Calculated properties

With r2SCAN+rVV10, we obtain for ZrSi2O6 in C2/c a bulk modulus of 100 GPa. With r2SCAN+rVV10, we obtain for Sc5Se7 in C2/m a bulk modulus of 78 GPa.